B3LYP-D4/C-PCM predicts that the intermediate in the aqueous cleavage of the Si-C bond of SiF3-CH3 (a cluster model of a low-k organosilicate) by OH⁻ (no further explicit waters, etchant at 1 mol/L, associative path; at this point: adduct) has a Si–C(leaving group) distance of 1.871 Å, a d(Si–O) of the new bond of 1.684 Å and a new bond–leaving group bond angle of 124 °.
B3LYP-D4/C-PCM gives the first transition state in the aqueous cleavage of the Si-C bond of Si(OSiH3)2(OH)-CH3 (a cluster model of a low-k organosilicate) by OH⁻ (3 further explicit waters, etchant at 1 mol/L, associative path; at this point: Si-O forms and H transfer) a Si–C(leaving group) distance of 1.857 Å, an imaginary-mode frequency νi (magnitude) of 129 cm-1, an internuclear distance of the nascent Si–O bond of 2.454 Å and an angle between the forming bond and the leaving-group bond of 82 °.
B3LYP-D4/C-PCM predicts that the first transition state in the aqueous cleavage of the Si-C bond of SiF3-CH3 (a cluster model of a low-k organosilicate) by NH2O⁻ (3 further explicit waters, etchant at 1 mol/L, associative path; at this point: Si-O forms and H transfer) has a Si–C(leaving group) distance of 1.819 Å, an imaginary-mode frequency νi (magnitude) of 41 cm-1, an internuclear distance of the nascent Si–O bond of 2.998 Å and an angle between the forming bond and the leaving-group bond of 79 °.
ωB97X-D3(BJ) predicts that the SiH(CH₃)₃ + Si₂H₆ → SiH₂(CH₃)₂ + CH₃SiH₂SiH₃ ligand-exchange transition state in the gas phase (singlet path) has a r(Si–C) for the bond being broken of 2.14 Å, a Mayer bond index of the breaking Si···C bond of 0.56, a r(Si–H) for the bond being broken of 1.67 Å, a Mayer bond index of the breaking Si···H bond of 0.45, a distance between the Si and H atoms of the bond being made of 1.72 Å and a forming-bond Si-H Mayer BO of 0.41.
ωB97X-D3(BJ) gives the gas-phase protolysis Si(CH3)3(N(CH3)2) + CH3OH → Si(CH3)2(N(CH3)2)(OCH3) + CH4 a reacting Si-C bond length in reactant 1 of 1.87 Å, a Mayer bond order (MBO) of the reactive Si–C bond in the first reactant of 1.13, a Hirshfeld stockholder charge of the first reactant's silicon atom of 0.41 e, a d(H–O) of the reacting bond in the second reactant of 0.96 Å and a second-reactant Mayer bond order for the H–O bond that undergoes reaction of 0.98.
B3LYP-D4/C-PCM predicts that the second transition state in the aqueous cleavage of the Si-C bond of Si(OH)3-CH2OH (a cluster model of a low-k film, as made or after a plasma) by F⁻ (3 further explicit waters, etchant at 1 mol/L, associative path; at this point: Si-C breaks and H transfer) has a Si–C(leaving group) distance of 2.701 Å and an imaginary-mode frequency νi (magnitude) of 526 cm-1.
ωB97X-D3(BJ) gives the transition state of the gas-phase protolysis Si(CH3)3(N(CH3)2) + HCOOH → Si(CH3)2(N(CH3)2)(OCHO) + CH4 (singlet path) a r(Si–C) for the bond being broken of 2.15 Å, a Mayer bond index of the breaking Si···C bond of 0.61, a r(H–O) for the bond being broken of 1.37 Å, a Mayer bond index of the breaking H···O bond of 0.36, a distance between the Si and O atoms of the bond being made of 2.30 Å and a forming-bond Si-O Mayer BO of 0.36.
ωB97X-D3(BJ) predicts that the transition state of the gas-phase silylation Si(CH3)3(N(CH3)2) + Si2H6 → CH3N(CH3)Si(CH3)2SiH3 + SiH3CH3 (singlet path) has a r(Si–C) for the bond being broken of 2.19 Å, a Mayer bond index of the breaking Si···C bond of 0.49, a Si···Si distance (breaking bond) of 2.59 Å, a MBO of the breaking Si–Si bond of 0.56, a Si–Si distance of the bond being formed of 2.88 Å and a Mayer bond order of the nascent Si–Si bond of 0.36.